## Zr4TiNb3Ge4 (I-42m)
vdW-DF2 results
remark: doubtful
energy of mixing from ZrTiGe and ZrNbGe in the P4/nmm structure: -1.706 meV/atom